* antifluorite Li2S (space group Fm-3m): PBE direction-averaged optical dielectric constant 3.888
* trigonal AlGaInP3 (space group P3m1): PBE (remark: doubtful) direction-averaged optical dielectric constant 10.02
* tausonite (O3SrTi): PBEsol direction-averaged optical dielectric constant 6.359, mean long-wavelength refractive index 2.522, signed birefringence (nε − nω) 0.000; vs observed: electronic permittivity = 6.2 (from n squared), refractive index = 2.3853 (at 640 nm); O3SrTi (phase not stated): size of the birefringence = 0.001 (single crystal, 99% 18O-substituted, ferroelectric, approximate low-temperature maximum, zero field, rotating analyzer)
* triclinic Li3NaO4Pb (space group P-1): r²SCAN direction-averaged optical dielectric constant 3.774, mean long-wavelength refractive index 1.943